Simulation summary

When MoReS4 (P-6m2) is calculated with DFT (LDA), the density of states N(E) averaged over approximately E$_{F}$ ± 0.2 eV is 0.519 states/eV per atom.
We ran WC on tetragonal perovskite SRO (I4/mcm, tetragonal) and found that its density of states N(E) averaged over approximately E$_{F}$ ± 0.2 eV is 0.535 states/eV per atom, its spin polarization ratio near the Fermi energy is -19.26 % and its highest spin magnetic moment among all atomic sites is 1.060 μ_B. Measurements on SrRuO3 (perovskite, Pnma) find an ordered moment of 1.4 μB (for Ru, neutron diffraction).
We ran DFT-PBE on the Ru-Rh compound Ru$_{3}$Rh$_{2}$ (C2/m, monoclinic) and found that its density of states N(E) averaged over approximately E$_{F}$ ± 0.2 eV is 1.042 states/eV per atom.
When LaGaSe3 (Imma) is calculated with PBE+D3(BJ) (remark: doubtful), the density of states N(E) averaged over approximately E$_{F}$ ± 0.2 eV is 0.108 states/eV per atom.
We ran DFT (LDA) on K$_{2}$TaF$_{4}$Cl$_{2}$ (P4/mmm, tetragonal) (remark: doubtful) and found that its density of states N(E) averaged over approximately E$_{F}$ ± 0.2 eV is 0.765 states/eV per atom.
We ran MS2 on the Ca-Al compound CaAl$_{2}$ (I4/mmm, tetragonal) and found that its density of states N(E) averaged over approximately E$_{F}$ ± 0.2 eV is 0.402 states/eV per atom.
We ran rev-vdW-DF2 on PbGe$_{2}$C (P3m1, trigonal) (at 1 GPa) and found that its density of states N(E) averaged over approximately E$_{F}$ ± 0.2 eV is 0.499 states/eV per atom.
When Si2CGe (R3m) (+1.5% biaxial strain in the (0001) plane) is calculated with GFN1-xTB (tight binding), the density of states N(E) averaged over approximately E$_{F}$ ± 0.2 eV is 0.113 states/eV per atom, the strain energy is 4.396 meV/atom and the mean in-plane normal stress in the tension-positive convention is 2.630 GPa.
When chromium gallium carbide MAX phase is calculated with DFT-PBEsol, the density of states N(E) averaged over approximately E$_{F}$ ± 0.2 eV is 0.827 states/eV per atom.
When ordered PdGe$_{0.25}$Si$_{0.75}$ (R3, rhombohedral) is calculated with LAK, the density of states N(E) averaged over approximately E$_{F}$ ± 0.2 eV is 0.284 states/eV per atom.
We ran RPBE on the Au-Cu-Sn compound AuCuSn$_{2}$ (P$\bar{3}$m1, trigonal) (-3.6% uniaxial strain along [0001]) and found that its density of states N(E) averaged over approximately E$_{F}$ ± 0.2 eV is 0.310 states/eV per atom and its average band velocity magnitude at E$_{F}$ is 11.61 10⁵ m/s.
We ran DFT (LDA) on CdGeBi$_{2}$ (I$\bar{4}$2d, tetragonal) (remark: doubtful) and found that its density of states N(E) averaged over approximately E$_{F}$ ± 0.2 eV is 0.127 states/eV per atom.
When WSiC$_{2}$ (P6$_{3}$mc, hexagonal) is calculated with DFT-PBEsol, the density of states N(E) averaged over approximately E$_{F}$ ± 0.2 eV is 0.369 states/eV per atom.
When diamond-cubic Ge (Fd-3m) is calculated with vdW-DF2, the density of states N(E) averaged over approximately E$_{F}$ ± 0.2 eV is 0.094 states/eV per atom, the shear modulus (VRH average) is 35.70 GPa, the aggregate Young's modulus Y (VRH) is 84.80 GPa, the elastic stiffness constant C$_{44}$ is 44.67 GPa, the shear sound speed (polycrystalline) is 2.830 km s⁻¹ and the θ$_{D}$ from the mean sound velocity is 309.4 K. As measured, it has a shear modulus of 54.5 GPa (isotropic aggregate from single-crystal elastic constants), a Young's modulus of 130 GPa, a C44 of 67.1 GPa (single crystal, 298 K), a transverse speed of sound of 3.1 km/s (293 K) and a Debye temperature of 374 K.
When 1T'-tantalum ditelluride is calculated with DFT-PBEsol, the density of states N(E) averaged over approximately E$_{F}$ ± 0.2 eV is 0.367 states/eV per atom.
We ran DFT-PBE on Sr$_{2}$VTaO$_{6}$ (strontium vanadium tantalum oxide) (P4/mmm, tetragonal) and found that its density of states N(E) averaged over approximately E$_{F}$ ± 0.2 eV is 0.212 states/eV per atom, its spin polarization ratio near the Fermi energy is 84.90 % and its highest spin magnetic moment among all atomic sites is 1.649 μ_B.
When AgPd$_{2}$AuSb$_{2}$ (silver palladium gold antimonide) (P3m1, trigonal) is calculated with DFT-PBEsol, the density of states N(E) averaged over approximately E$_{F}$ ± 0.2 eV is 0.415 states/eV per atom.
We ran DFT-PBE on MoNBr (Cmmm, orthorhombic) (at 6 GPa) and found that its density of states N(E) averaged over approximately E$_{F}$ ± 0.2 eV is 0.722 states/eV per atom.
When NiAs-type MoN (P63/mmc) is calculated with DFT-r2SCAN, the density of states N(E) averaged over approximately E$_{F}$ ± 0.2 eV is 0.443 states/eV per atom and the average band velocity magnitude at E$_{F}$ is 7.305 10⁵ m/s.
We ran PW91 on ordered Ta$_{0.25}$Nb$_{0.75}$N (P3m1, trigonal) and found that its density of states N(E) averaged over approximately E$_{F}$ ± 0.2 eV is 0.556 states/eV per atom.
We ran DFT-PBEsol on B2 AlRu (Pm-3m) and found that its density of states N(E) averaged over approximately E$_{F}$ ± 0.2 eV is 0.791 states/eV per atom and its average band velocity magnitude at E$_{F}$ is 5.594 10⁵ m/s.
When ZrSSe (P6$_{3}$mc, hexagonal) is calculated with rev-vdW-DF2 (remark: doubtful), the density of states N(E) averaged over approximately E$_{F}$ ± 0.2 eV is 0.143 states/eV per atom.
We ran DFT-PBEsol on NiHgSi$_{4}$ (nickel mercury silicide) (P4/mmm, tetragonal) (at 6 GPa) and found that its density of states N(E) averaged over approximately E$_{F}$ ± 0.2 eV is 0.428 states/eV per atom.
We ran DFT (LDA) on RuZrTiN3 (P3m1) and found that its density of states N(E) averaged over approximately E$_{F}$ ± 0.2 eV is 0.387 states/eV per atom.
We ran DFT-PBEsol on InAlCO (P3m1, trigonal) (+2.4% biaxial strain in the (0001) plane, other dimensions held) (remark: doubtful: the average over energy may be far from the value at the Fermi level itself, and can even change the other way) and found that its density of states N(E) averaged over approximately E$_{F}$ ± 0.2 eV is 0.149 states/eV per atom.
When the Au-Cu-In-Sn compound Au$_{4}$CuIn$_{2}$Sn (Pmm2, orthorhombic) (at 16 GPa) is calculated with LDA (VWN), the density of states N(E) averaged over approximately E$_{F}$ ± 0.2 eV is 0.303 states/eV per atom.
We ran DFT-PBEsol on β-MnO2 (P42/mnm) (remark: not the ground state; doubtful) and found that its density of states N(E) averaged over approximately E$_{F}$ ± 0.2 eV is 0.240 states/eV per atom and its spin polarization ratio near the Fermi energy is 48.86 %.
We ran DFT-r2SCAN on the Fe-Co-Ni compound Fe$_{4}$Co$_{3}$Ni (Cmmm, orthorhombic) (+0.75% uniaxial strain along [010]) and found that its density of states N(E) averaged over approximately E$_{F}$ ± 0.2 eV is 0.767 states/eV per atom, its spin polarization ratio near the Fermi energy is -65.61 % and its highest spin magnetic moment among all atomic sites is 3.061 μ_B.
When Hf$_{2}$Ti$_{3}$SiCN$_{3}$ (Imm2, orthorhombic) (at 3 GPa) is calculated with DFT-PBEsol, the density of states N(E) averaged over approximately E$_{F}$ ± 0.2 eV is 0.401 states/eV per atom.
We ran DFT (LDA) on CdMnTe$_{2}$ (cadmium manganese telluride) (P$\bar{3}$m1, trigonal) (-3% uniaxial strain along [0001], other dimensions held) and found that its density of states N(E) averaged over approximately E$_{F}$ ± 0.2 eV is 0.779 states/eV per atom, its average band velocity magnitude at E$_{F}$ is 3.547 10⁵ m/s, its spin polarization ratio near the Fermi energy is -12.25 %, its highest spin magnetic moment among all atomic sites is 3.613 μ_B and its uniaxial tensile stress (negative in compression) is -1.790 GPa.
We ran DFT-PBE on ordered Si$_{0.5}$Sn$_{0.5}$ (Fm$\bar{3}$m, cubic) and found that its density of states N(E) averaged over approximately E$_{F}$ ± 0.2 eV is 0.526 states/eV per atom and its average band velocity magnitude at E$_{F}$ is 12.88 10⁵ m/s.
When PdRu$_{3}$Si$_{4}$ (palladium ruthenium silicide) (Amm2, orthorhombic) is calculated with DFT-PBEsol, the density of states N(E) averaged over approximately E$_{F}$ ± 0.2 eV is 0.472 states/eV per atom.